Within r2SCAN, TlAsTe2 (space group P21) is found to have a formation energy of -0.1 eV per atom.